First-principles data

## pristine α-Al₂O₃(0001), surface Al atom (bonded to 3 O, and to O of the adsorbate; 0.5 Å above the adsorbate-free surface's top heavy atom) beside reacted acetylacetone (enol) (split into C5H7O2 (on Al) and H (on O)), coverage 0.73 × 10¹⁴ cm⁻²
HSE06 ΔSCF on r2SCAN+rVV10 geometries results
remark: other products may be lower
Al 2p3/2 chemical shift referenced to the substrate's own Al 2p3/2 line: 0.55 eV